DFT results

According to scalar-relativistic Hartree-Fock, an isolated pair of neutral Na and Mn atoms (lowest electronic state found, spin-unrestricted) (remark: unlike r2SCAN's) has a N↑ − N↓ at 1.1 Å separation of 4, a N↑ − N↓ at 1.2 Å separation of 6, a N↑ − N↓ at 1.3 Å separation of 6, a N↑ − N↓ at 1.4 Å separation of 6, a N↑ − N↓ at 1.5 Å separation of 6 and a N↑ − N↓ at 1.6 Å separation of 6.
According to r2SCAN+rVV10, Cu_S point defect in suspended monolayer 2H-MoS2 (remark: not checked against measurements) has a formation energy when neutral (from fcc Cu and α-S) of 3.80 eV.
According to transition-state theory on rev-vdW-DF2//r2SCAN+rVV10, RuO4 adsorbed on a full inhibitor layer of methanesulfonic acid (bound by MeSO3H + OH* → CH3SO3* + H2O; 3.4 per nm²), less one molecule per cell, on amorphous SiO2 with 4.1 OH/nm² (1.45 nm² supercell, gas pressure 10 Pa) (remark: not checked against measurements; one patch of a glass that a learned potential made; the slab has a lower form; with estimated vibrations) has a log10(θ) at adsorption-desorption equilibrium for the intact molecule, 250 °C, reactions ignored of -7.6.
At the harmonic transition-state theory on RPBE//rev-vdW-DF2 level, CHCHCCHCHCHC(ads) → CCHCHCHC(ads) + C2H2(ads) on Rh(111) shows a log10(k_f/s⁻¹) at 200 °C of 3.1, a log10(k_f/s⁻¹) at 300 °C of 5.0, a log10(k_f/s⁻¹) at 400 °C of 6.4 and a log10 of the reverse reaction rate per site in s⁻¹ at unit coverages and 300 °C of 2.2.
According to r2SCAN+rVV10, RuCpEt(CO)2 adsorbed on bare Co(0001) (molecular adsorption, coverage 0.68 nm⁻²) (remark: the program warned about an electronic state) has a net Bader charge of the adsorbate of -1.02 e, a Δφ upon adsorption of -0.90 eV and an absolute value of the Hirshfeld magnetic moment on the adsorbate of 0.26 μ_B.
At the transition-state theory on rev-vdW-DF2//r2SCAN+rVV10 (no better than guessing on published processes) level, the initial uptake of HfCl4 after the inhibitor ethanol (100 Pa; a full layer wherever it stays) on clean (001) surface of C54-phase TiSi2 compared with an amorphous SiO2 surface bearing 4.1 OH/nm² (10 Pa precursor partial pressure) (remark: this method missed its lab check on sticking probabilities; first steps on ideal surfaces, not a film's selectivity; one patch of a glass that a learned potential made; the limits are for a further step that takes 1 s or no time; the slab has a lower form; this approach missed its lab check on selectivity; uptake on TiSi2(001) is rough) shows a lower-bound estimate of the decadic logarithm of the uptake-rate ratio of TiSi2(001) to SiO2 at 150 °C of -21.9, a lower-bound estimate of the decadic logarithm of the uptake-rate ratio of TiSi2(001) to SiO2 at 250 °C of -20.7, a lower-bound estimate of the decadic logarithm of the uptake-rate ratio of TiSi2(001) to SiO2 at 350 °C of -19.5, an upper bound of the log10 uptake-rate ratio of TiSi2(001) to SiO2 at 150 °C of -10.1, an upper bound of the log10 uptake-rate ratio of TiSi2(001) to SiO2 at 250 °C of -8.6 and an upper bound of the log10 uptake-rate ratio of TiSi2(001) to SiO2 at 350 °C of -7.3.
At the PBE0-D3(BJ) level, gaseous Y(vinyl)3 shows a permanent electric dipole moment of 0.13 D, a highest occupied molecular orbital eigenvalue, ε_HOMO of -6.74 eV, a calculated frontier orbital energy gap of 5.49 eV, a zero-point vibrational energy (ZPVE) of 316.2 kJ mol⁻¹, a S° at T = 298 K of 429 J/(mol K) and a harmonic IR peak position of the most intense band of 2838 cm-1.
According to r2SCAN+rVV10, the reaction Hf(NMe2)4 → Hf(NMe2)3* + NMe2* (dissociative adsorption) on unpassivated monoclinic HfO2(-111) surface (A = 1.31 nm² per surface cell) (remark: other bonds change too) has a bond distance of the new Hf-O bond in the product state of 2.12 angstrom and a bond distance of the new N-Hf bond in the product state of 2.07 angstrom.
According to LAK on r2SCAN geometries, an O atom (bonded to 4 In; 3.82 Å from the defect) at interstitial H (charge +1; as a hydroxyl; nearest metals In at 2.9 Å, In at 2.9 Å, In at 2.9 Å, In at 3.1 Å and In at 3.1 Å) in In2O3 (amorphous) (remark: such values missed their lab check; a learned potential made the glass) has a C_Q(¹⁷O) of -2.13 MHz.
At the HSE06 hybrid DFT level, an As dangling bond bonded to three Ga in the HfO2/GaAs(110) interfacial region (1.2 Å into the GaAs from interface 2, the lower (110) face of GaAs against HfO2, total charge 0, reaction: As• + H2 → As-H + H) (remark: one path at one site in one model; the dangling bond's spin starts on another atom; the released atom ends up bonded, not free; not checked against measurements) shows an energy change from the isolated neutral dangling bond and gaseous H2 to the initial state of 0.43 eV, an energy of the transition state with respect to the neutral dangling bond plus free H2 of 1.20 eV, an energy of the final state with respect to the neutral dangling bond plus free H2 of 0.32 eV and a ΔE_rxn (separated reactants → separated products) of 1.53 eV.
According to B2GP-PLYP-D3(BJ)//ωB97X-D3(BJ), the splitting of a free MnO2Cl molecule into neutral MnOCl and O fragments (remark: not checked against measurements; a ground state's spin is unsure; spin-contaminated) has a bond dissociation energy at 0 K of 3.98 eV.
According to ωB97M-V//ωB97X-D3(BJ), electron-impact ion-pair formation from gas-phase Al(SiH3) giving Al⁺ + SiH3⁻ (remark: not checked against measurements) has an E_th (thermochemical, 0 K) of 6.68 eV.
According to TASK, an O vacancy near the interface of SiO2 on Si(001) (model 3) (5.6 Å into the amorphous SiO2 from interface 1, at a site bonded to 2 Si) (remark: one site in one model; one charge is only metastable; not converged with the cell's size; the same calculation in HSE06 missed its lab check) has a (+2/+1) charge transition level above the Si VBM of -0.50 eV and a (+1/0) charge transition level above the Si VBM of -2.72 eV.
At the ωB97X-D3(BJ) level, gaseous GeBrI3 (name: bromotriiodogermane) shows a Hirshfeld charge on Ge of 0.24 e, a Hirshfeld charge on Br of -0.10 e and a partial charge per I atom (Hirshfeld) of -0.05 e.
According to HISS, the hydrogen–oxygen-vacancy complex in the vicinity of the Si(001)–Al2O3 interface (0.2 Å into the amorphous Al2O3 from interface 1, the upper (001) face of Si against Al2O3) (remark: one site in one model; its depth differs with its charge; the same calculation in HSE06 missed its lab check) has a (+1/-1) charge transition level above the Si VBM of 1.17 eV.
At the ωB97M-V//ωB97X-D3(BJ) level, gaseous CrMe (name: methylchromium) shows a cation relaxation energy (E_relaxed − E_neutral geometry) of -0.04 eV and an energy change of the anion on relaxation from the neutral geometry of 0.00 eV.